With SCAN, we obtain for the potassium lanthanum titanium oxide KLaTi2O6 (#123) a theoretical band gap of 2.4 eV.